Formula; Symmetry; Theory; Remark; ΔE_f [eV per atom]
MAX-phase Nb2GeC; -; GGA-PBEsol; -; -0.64
Al3Rh; P63/mmc; HSE; doubtful: it includes the strain energy of another functional's geometry; -0.80
BiIn3Sb4O12; P1; r2SCAN+D4; doubtful: it includes the strain energy of another functional's geometry; -1.48
HgZn3OTe3; R3m; r²SCAN; -; -0.42
SrH2S2; P-3m1; vdW-DF3-opt2; -; -1.02
ZnAu2GeTe4; I-4; BLYP; -; -0.23
Si3H12GaN; R3m; vdW-DF-cx; doubtful: it includes the strain energy of another functional's geometry; -0.03
Zr2VWCo2Si4; C222; r²SCAN; -; -0.47
BaPdAlSi2; I-4m2; LDA; -; -0.59
delafossite GaCuO2; -; HSE; -; -1.43
ordered Cd0.4Zn0.6Se; R3m; rSCAN; doubtful: it includes the strain energy of another functional's geometry; -0.78
WTaRuNi; Pmmm; r²SCAN; -; -0.10